At the r2SCAN+rVV10 level, Na2CuAlP2 (sodium copper aluminum phosphide) [Ibam] shows a density of 3.09 g/cm³, an energy above competing phases of -24 meV/atom and a cohesive energy of 3.44 eV/atom.

At the r2SCAN level, NaV3O8 (sodium vanadium oxide) [P21/m] shows a density of 3.39 g/cm³, an energy above competing phases of -15 meV/atom and a cohesive energy of 5.64 eV/atom.

According to r2SCAN+rVV10, a (001) slab of Gd7Pt2Te2 (gadolinium platinum telluride) [Imm2] has a surface energy of 0.98 J/m².

At the r2SCAN level, rutile MnF2 [P42/mnm] shows a calculated band gap of 3.00 eV. As measured, MnF2 (P42/mnm) has a band gap of 9.0 eV (rutile).

According to r2SCAN+rVV10, a (110) slab of CuAuInAlSe4 [I-4] has a surface energy of 0.66 J/m².

According to RPBE, a (001) slab of Ti3Re2Ga intermetallic [P4/mmm] has an adsorption energy of whole H2O in RPBE of -0.52 eV.

According to the study of a defect (r2SCAN, against HSE06's band edges), a sodium dopant on a calcium site in Ca3Si2P4 [P21/c] has a defect's formation energy in mid-gap, under the growth that favours it of 0.22 eV.

According to r2SCAN, Zr4AgIn3 intermetallic [I4/mmm] has a bulk modulus of 103 GPa.